Simulation summary

CHNH2(ads) → NH2(ads) + CH(ads) on Mo(111) by harmonic transition-state theory on optB88-vdW//rev-vdW-DF2 (remark: the same calculation in rev-vdW-DF2 missed its lab check on barriers) => log10 of the forward rate constant in s⁻¹ at 200 °C 8.7, log10 of the forward rate constant in s⁻¹ at 300 °C 9.5, log10 of the forward rate constant in s⁻¹ at 400 °C 10.1, log₁₀(k_−1/s⁻¹), reverse step, per site with θ = 1 for each reacting adsorbate, T = 300 °C -2.4
reaction Ru(PhEt)(chd)* → Ru(chd)* + PhEt* on Ru(0001) precovered with 5.0 H per nm², 1.59 nm² cell, PhEt: ethylbenzene, chd: 1,3-cyclohexadiene by harmonic transition-state theory on RPBE//rev-vdW-DF2 (remark: the search may have missed a lower arrangement of the layer; the path may rise further; only an estimate, as no saddle converged; may be too fast, as any rise to the separated fragments isn't counted; the reactant is unbound in this method, so this means little) => log10 of the forward rate constant in s⁻¹ at 200 °C -1.1, log10 of the forward rate constant in s⁻¹ at 300 °C 1.2, log10 of the forward rate constant in s⁻¹ at 400 °C 2.9